Compound & Symmetry & Case & Method & Largest lasting moment of a d shell in the paramagnet [μB] & Largest instantaneous moment of a d shell [μB] \\
\hline
Ti8PbO9 & R3m & far pair & PBEsol+DMFT & 0.127 & 1.500 \\